First-principles data

We ran r2SCAN+rVV10 on orthorhombic LiGaSb$_{4}$ (F222, No. 22) and found that its bulk modulus B is 28 GPa.

We ran r2SCAN meta-GGA on cubic Li$_{4}$YMg$_{12}$Al$_{12}$ (I$\bar{4}$3m, No. 217) and found that its computed band gap E$_{g}$ is 0.0 eV.

We ran r2SCAN+rVV10 on the rhombohedral CaNiCo$_{2}$O$_{6}$(2$\bar{1}$$\bar{1}$6) surface (R$\bar{3}$, No. 148) (no spin) and found that its surface energy γ is 1.5 J/m².

When the hexagonal LuGa$_{3}$(0001) surface (P6$_{3}$/mmc, No. 194) is calculated with r2SCAN meta-GGA, the surface energy γ is 1.1 J/m².

We ran r2SCAN meta-GGA on the (01-11) surface of hexagonal La2O3 (P-3m1) and found that its VBM depth below vacuum is 5.0 eV.

We ran r2SCAN meta-GGA on tetragonal AlReO$_{4}$ (I$\bar{4}$m2, No. 119) and found that its net magnetic moment μ is 0.0 μB per atom.

When LiTiO2 (Pmc21) is calculated with r2SCAN meta-GGA, the light transmittance τ$_{v}$ of a layer of thickness 10 nm under daylight illumination is 83 %, the −ε′/ε″ (633 nm) is 0.35, the 633 nm reflectivity is 37 %, the reflectivity difference ΔR between polarisations at λ = 633 nm is 28 points, the avg. imaginary dielectric constant from band-to-band transitions (800–2500 nm) is 12.3 and the average C$_{abs}$/V of a small sphere in water (λ = 700–1350 nm) is 12.1 μm² per μm³.

When Cr3Si-type Nb$_{3}$Os is calculated with r2SCAN meta-GGA, the net magnetic moment μ is 0.0 μB per atom.

We ran r2SCAN meta-GGA on orthorhombic Nb$_{3}$GaC (Cmcm, No. 63) and found that its net magnetic moment μ is 0.0 μB per atom.

When gamma-Zn$_{3}$(PO$_{4}$)$_{2}$ (P2$_{1}$/c, No. 14) (temperature: 300) is calculated with r2SCAN meta-GGA, the maximum directional lattice thermal conductivity at 300 K from the Boltzmann transport equation with r2SCAN is 1.74 W m⁻¹ K⁻¹, the isotopically pure average lattice thermal conductivity at 300 K (r2SCAN, BTE) is 1.38 W m⁻¹ K⁻¹, the four-phonon contribution to the total scattering rate of heat-carrying phonons at 300 K (BTE, r2SCAN) is 22.0 %, the mean free path above which phonons carry half of the heat at 300 K (Boltzmann transport, r²SCAN) is 5.8 nm, the r2SCAN phonon thermal conductivity in the a direction at 300 K from Boltzmann transport theory is 1.44 W m⁻¹ K⁻¹ and the κ$_{ph}$(300 K) parallel to b from the Peierls–Boltzmann equation at the r²SCAN level is 0.99 W m⁻¹ K⁻¹.

We ran r2SCAN+U on the orthorhombic NiAl$_{2}$O$_{4}$(0 1 0) surface (Imma, No. 74) and found that its surface energy γ is 1.8 J/m².

We ran r2SCAN meta-GGA on trigonal Ca$_{6}$CBi$_{2}$ (P$\bar{3}$m1, No. 164) and found that its mean free path above which phonons carry half of the heat at 300 K (Boltzmann transport, r²SCAN) is 7.7 nm and its four-phonon contribution to the total scattering rate of heat-carrying phonons at 300 K (BTE, r2SCAN) is 10.7 %.